Computed values

We ran rev-vdW-DF2 on the band of the Si-O stretch of OH bonded to Si (mixed with the motion of the slab's own bonds; one mode per cell) at the reacting site after the step O-HfCl3* + H2 → O-HfHCl2* + HCl (earlier: HfCl4 binds at O-H and loses Cl as HCl) on α-cristobalite SiO2(101) with 4.9 single silanols per nm² (1.6 nm² cell) (remark: not checked against measurements; the product may have lower forms) and found that its out-of-plane IR intensity per cell is 16 km/mol.
We ran r2SCAN+rVV10 on the band of the Si-P stretch of PH2 bonded to Si (mixed with the motion of the slab's own bonds; one mode per cell) at the reacting site after the step PH3(g) → PH2* + H* (at an adatom and the nearest rest atom (bare Si and bare Si)) on clean Si(111)-2×2 with adatoms (1.5 nm² cell) (remark: not checked against measurements; the product may have lower forms) and found that its out-of-plane IR intensity per cell is 1.2 km/mol.